Simulation summary

Na3NbSe4 (#217) / PBEsol / formation energy -0.92 eV/atom
Sb6Se6TeS2 (#8) / HSE06+D3 / energy of mixing from Sb2Se2Te and Sb2Se2S in the R3m structure 0.137 meV/atom
SrCa8Bi6 (#148), (10-11) surface, 14.8-Å-thick slab / PBEsol+D3(BJ) / electron affinity 2.91 eV
V5Cu (#65), (010) surface, 6.0-Å-thick slab / vdW-DF-cx / work function 4.40 eV
Al4Zr2C5 (#166), Bi_Zr defect, 1 out of 6 / PBEsol / substitution energy 6.89 eV
NaMg2AlSeS3 (#8) / optB88-vdW / formation energy -1.56 eV/atom
MgHg4Te5 (#8), V_Te^× defect (site 2 of 5), 30-atom simulation cell, with respect to the elemental phases / PBEsol / formation energy 1.43 eV
Ag2CuAl2 (#160), (11-20) surface, 8.6-Å-thick slab / PBEsol / density of states within about 0.2 eV of the Fermi level 0.361 states/eV per atom
Ir7Zn (Fm-3m), neutral Zn-on-Ir antisite (next to 12 Ir), 32-atom cell, Ir-rich / HSE06 (remark: doubtful: it includes the strain energy of another functional's geometry) / formation energy 1.12 eV
WMoRu4Ir2 (Amm2) / PBEsol / density of states within about 0.4 eV of the Fermi level 0.713 states/eV per atom
CsNaSe (#129), Cd_Na defect, 1 out of 8 / HSE06 (remark: doubtful: it includes the strain energy of another functional's geometry) / substitution energy 2.08 eV
Nb4AuAlC2 (P-6m2), (11-20) surface, 7.8 Å film / HSE06 / density of states within about 0.2 eV of the Fermi level 0.376 states/eV per atom